Crystal	System	Theory	Remark	F-Mo bond distance [Å]	F–Mg bond length to the surface [Å]	Height above the topmost non-hydrogen atom of the adsorbate-free surface [Å]
clean (100) surface of MgO	F atom (bonded to Mo, and to Mg of the surface; one of 4 alike) of intact adsorbed MoF6, surface coverage 0.71 nm⁻²	r2SCAN+rVV10	a bond of the surface opens	1.94	2.04	2.1